Computed values

At the ωB97M-V//r2SCAN+rVV10 level, the reaction O-SiH2(NHtBu)* + OH → O-SiH(NHtBu)(OH)* + H (ligand's substitution by a radical; following O-H* + SiH2(NHtBu)2 → O-SiH2(NHtBu)* + tBuNH2; the grafted Si is bonded to one O of the surface) on OH-terminated α-cristobalite SiO2(101), 4.9 single SiOH/nm² (in-plane supercell area 1.63 nm²) (remark: not checked against measurements) shows a best-site reaction energy including product desorption, from separated reactants to separated products (best of the sites found) of -1.93 eV.

According to HSE06 on r2SCAN geometries, an O atom (bonded to 3 In and 1 Zn; 2.99 Å from the defect) at an O vacancy with one H 2.3 Å away (charge -1; as H on metal; the missing O was bonded to 3 In and 1 Ga; the metals nearest to the vacant site are Ga at 1.8 Å, In at 2.1 Å, In at 2.3 Å, In at 2.7 Å and Zn at 3.0 Å) in amorphous mixed oxide of indium, gallium and zinc in the atomic proportions 3:1:2 (remark: such values missed their lab check; a learned potential made the glass; the structure isn't a minimum in HSE06; it may ionize in a larger cell; metals trap two of the electrons, and in HSE06 such forms are almost never as stable as charge +1) has a C_Q(¹⁷O) of -2.63 MHz.